First-principles data

| Formula | Case | Method | Remark | Quadrupolar coupling constant of ⁹¹Zr [MHz] | Quadrupole asymmetry parameter | net spin within the atom's Voronoi cell [electrons] | N_s↑ − N_s↓ in the atom's PAW sphere [electrons] | N_d↑ − N_d↓ in the atom's PAW sphere [electrons] |
|---|---|---|---|---|---|---|---|---|
| monoclinic ZrO2 | substitutional calcium impurity at the zirconium site paired with a substitutional chlorine impurity at the oxygen site (Ca_Zr–Cl_O), charge 0, spin 1/2, on the O site with 3 Zr at a mean 2.09 Å, about C1 symmetry, nucleus: Zr with 7 O at 2.06 to 2.24 Å, 2.22 Å from the atom with the most spin | DFT-HSE06 | this charge is never the stable one | -27.7 | 0.45 | -0.010 | -0.002 | -0.008 |